Computed values

indium gallium zinc oxide [R3m], tantalum dopant on a gallium site
functional: r2SCAN with HSE06 band edges + a hydrogenic model with r2SCAN's band mass
remark: spin-orbit coupling matters here, and is left out; less sure for a partly filled d or f shell; the host's gap may be too narrow
transition level above valence band (+2/+1): 2.92 eV
transition level below conduction band (+2/+1): 0.11 eV
transition level above valence band (+1/0): 3.00 eV
transition level below conduction band (+1/0): 0.03 eV

α-cristobalite SiO2(101) with an F coverage of 4.9 nm⁻², ligand transfer F* + SiCl(CH3)3 → Cl* + SiF(CH3)3, which hands Cl to a top Si atom (originally bonded to 3 O and 1 F), 1.63 nm² cell
functional: RPBE//r2SCAN+rVV10
remark: r2SCAN+rVV10 missed its lab check on barriers
activation barrier (from the adsorbed state): 2.04 eV
transition-state energy (relative to the separated reactants): 2.27 eV
reverse barrier (from the adsorbed products): 1.90 eV
overall barrier (largest rise from any state to a later one, desorption included): 2.27 eV